Calculations on F substituting for O (site 2 of 4) in ScTaO4 (Pmn21) (1 in 16) with DFT-HSE06 yield a calculated max. energy gap near EF of 5.530 eV and a calculated energy of the lowest unoccupied state relative to the highest occupied state of 0.000 eV. Calculations on the (0 0 1) orthorhombic In2Se surface (No. 63) (15.0 Å thin film) with DFT-PBEsol yield a density of states N(E) averaged over approximately EF ± 0.2 eV of 0.222 states/eV per atom. Calculations on tetragonal NbPd (No. 123) with PET-MAD-S 1.6 (machine-learned potential) yield a lowest zone-center optical phonon frequency (negative if imaginary) of 149.5 1/cm. With optPBE-vdW, we obtain for the (10-10) surface of TiCu2Al (P63/mmc) (3.5 Å film) a density of states N(E) averaged over approximately EF ± 0.2 eV of 1.188 states/eV per atom. With MS2, we obtain for monoclinic MoBr2Cl2 (No. 12) a density of states N(E) averaged over approximately EF ± 0.4 eV of 0.344 states/eV per atom, a degree of spin polarisation around EF of 89.48 % and a highest spin moment of any atom of 0.843 μ_B. With PBEsol+D3, we obtain for Zn2SnGeAs4 (C2) a calculated E_gap of 0.15 eV. With DFT-PBEsol, we obtain for orthorhombic Sr2PdSn3 (No. 69) a lattice parameter along the a axis of 9.114 angstrom, a length of lattice vector b of 9.364 angstrom and a lattice parameter c of 16.23 angstrom. Calculations on tetragonal ordered Sc0.375Ga0.625N (No. 119) with DFT-r2SCAN yield a formation enthalpy of -1.04 eV/atom. Calculations on a neutral interstitial H atom in tetragonal MgSc2Ni (No. 123) (supercell size: 32 atoms) with DFT-r2SCAN yield a greatest distance moved by any host atom of 0.165 angstrom. With DFT-HSE06, we obtain for substitutional Pd on the Pt site in hexagonal Ru4Pt (No. 194) (with 25% palladium) a density of states N(E) averaged over approximately EF ± 0.4 eV of 0.737 states/eV per atom. Calculations on the (11-20) hexagonal YAlCO surface (No. 186) (3.4 Å thin film) with N12-SX yield a calculated E_gap of 2.22 eV. With HSEsol, we obtain for the (111) surface of UIr3 (Pm-3m) (4.6 Å film) (remark: doubtful: it includes the strain energy of another functional's geometry) a γ_surf of 2.61 J m⁻². With DFT-HSE06, we obtain for Fe4As4Te3Se (P1) a mixing energy relative to FeAsTe and FeAsSe in the P21/c structure of 15.82 meV atom⁻¹. With DFT-r2SCAN, we obtain for triclinic Ba2Pt2Ga3Sn (No. 1) an atomic volume of 24.7 Å³ per atom. Calculations on tetragonal MgBeSi2P4 (No. 82) with DD-r²SCANH yield a calculated max. energy gap near EF of 2.121 eV and a calculated energy of the lowest unoccupied state relative to the highest occupied state of 2.121 eV. With DFT-r2SCAN, we obtain for Ga substituting for Sn (next to 4 Si) in Sn3Ge3Si2 (Pmm2) (1 in 12) an energy of substitution of -0.25 eV.